Crystal	Space group	System	measured	Theory	Remark	Result
NaCdAs	F-43m	-	-	GGA-PBEsol	-	longitudinal speed of sound in a polycrystal 3.938 km/s; transverse speed of sound in a polycrystal 2.248 km/s; elastic Debye temperature 261.5 K
Au3AgZn4(11-20) slab	R-3m	d_slab = 6.6 Å	-	WC	doubtful: it includes the strain energy of another functional's geometry	surface energy 1.3 J/m²
anatase TiO2	-	substitutional bismuth impurity at the titanium site, 1 out of 10	undoped TiO2 (anatase, I41/amd): band gap = 3.2 eV (bulk value)	DD-RSH-CAM	-	theoretical widest gap near the Fermi level 2.152 eV; theoretical gap between filled and empty levels 1.498 eV; net spin moment of the cell 1 μB; largest spin moment on one atom 0.174 μB
NbRh	P4/mmm	substitutional tantalum impurity at the rhodium site, 1 out of 16	-	optB86b-vdW	doubtful: it includes the strain energy of another functional's geometry	substitution energy 1.3 eV
In7Te10	R32	substitutional iron impurity at the indium site (site 1 of 3), 1 out of 14	-	GGA-PBEsol	doubtful: the moment doesn't fit the electron count, so bands are partly filled on this k-mesh	net spin moment of the cell 3.5 μB; largest spin moment on one atom 2.886 μB
Li4AgCu	Amm2	-	-	GGA-PBEsol	-	volume 15 Å³ per atom
ZrMnGe(010) slab	Pnma	d_slab = 7.4 Å	-	vdW-DF-C09	-	density of states within about 0.2 eV of the Fermi level 0.855 states/eV per atom; spin polarisation near the Fermi level -2.31 %; largest spin moment on one atom 3.405 μB
Ca2LaInSe4	P2/m	-	-	MACE-MPA-0+D3(BJ) (machine-learned potential)	-	volume 28 Å³ per atom
BaMgIn3(100) slab	I-4m2	d_slab = 4.8 Å	-	mTASK	-	density of states within about 0.2 eV of the Fermi level 0.290 states/eV per atom
In2Si2O7	Fd-3m	Se substituting for In, 1 in 8	-	HISS	-	theoretical widest gap near the Fermi level 2.885 eV; theoretical gap between filled and empty levels 2.885 eV; net spin moment of the cell 1 μB; largest spin moment on one atom 0.300 μB
TaNbCo3Cu	R3m	substitutional tungsten impurity at the tantalum site, 1 out of 4	-	LDA	doubtful: it includes the strain energy of another functional's geometry	substitution energy 0.7 eV
MgLa2Al7	P-4m2	substitutional lead impurity at the aluminum site (site 2 of 5), 1 out of 28	-	r²SCAN	-	lattice constant a 4.417 Å; lattice constant c 11.36 Å; mean distance from the doped site to its 4 nearest neighbours 2.794 Å; change in volume per atom 1.550 %
Hf5TiTe6	P-62m	-	-	PBEsol+DMFT	-	largest lasting moment of a d shell in the paramagnet 0.101 μB; largest instantaneous moment of a d shell 1.691 μB; mass enhancement of the quasiparticles 1.076
Co2PdCuO	P4/mmm	-	-	LDA (VWN)	-	density of states within about 0.4 eV of the Fermi level 1.097 states/eV per atom; spin polarisation near the Fermi level -67.90 %; largest spin moment on one atom 1.252 μB
ZrPd2Ag	P4/mmm	-	-	r²SCAN	-	theoretical band gap 0.0 eV
LaYSc2Zn2In2	P-4m2	-	-	LDA	doubtful: it includes the strain energy of another functional's geometry	formation energy -0.4 eV per atom
Sc5Ir4Pd(110) slab	P4/mmm	d_slab = 4.5 Å	-	GGA-PBEsol	-	surface energy 1.8 J/m²
Sc5SbSe5(100) slab	C2/m	d_slab = 11.5 Å	-	r2SCAN+SOC	-	theoretical band gap 0.0 eV
D024 TiPd3	P63/mmc	substitutional lithium impurity at the palladium site (site 2 of 2), 1 out of 36	-	r²SCAN	-	lattice constant a 5.504 Å; lattice constant c 8.998 Å; mean distance from the doped site to its 12 nearest neighbours 2.742 Å; change in volume per atom -0.175 %
Na3Ba3PBi2	P-62m	-	-	HSE06	-	theoretical band gap 0.9 eV
CaWO4	I41/a	-	-	MS0	-	theoretical widest gap near the Fermi level 4.379 eV; theoretical gap between filled and empty levels 4.379 eV
BaSrSnTe3	C2	-	-	r²SCAN	-	volume 39 Å³ per atom
BaPdCuGa2	P4/nmm	(110) surface, 6.5 Å film	-	HSE06	doubtful: it includes the strain energy of another functional's geometry	surface energy 0.7 J/m²
CsKNH5	Cm	-	-	r²SCAN	-	mean electron effective mass 1.00 electron masses
Sc4PtPd2Zn	R-3m	substitutional lutetium impurity at the scandium site (14-fold site), 1 out of 16	-	HSE06	doubtful: it includes the strain energy of another functional's geometry	substitution energy 0.1 eV
IrAg2Zn8(010) slab	Immm	d_slab = 10.1 Å	-	r2SCAN+SOC	doubtful	density of states within about 0.2 eV of the Fermi level 0.296 states/eV per atom
SrNi4SbAs2	P4/mmm	neutral strontium self-interstitial, 32-atom supercell, elemental reference states	-	GGA-PBEsol	-	formation energy 2.3 eV
Zr2TiCu	-	(110) film, about 11 Å thick, with Au for the outermost Cu	-	r²SCAN	-	work function 4.0 eV
ordered HgSn0.5Si0.5As2(100) slab	I-4	d_slab = 15.0 Å	-	r²SCAN	-	theoretical smallest direct gap 0.789 eV
Y2Sc4O9	Cm	-	-	HSE06	-	theoretical widest gap near the Fermi level 5.315 eV; theoretical gap between filled and empty levels 5.315 eV
YRuSn3(100) slab	I4mm	d_slab = 7.0 Å	-	GGA-PBEsol	doubtful: the cell's symmetry or starting geometry may have kept it from a lower structure	density of states within about 0.2 eV of the Fermi level 0.722 states/eV per atom
CoAlCl6	-	atomically thin sheet	-	LDA	-	ionization potential 7.0 eV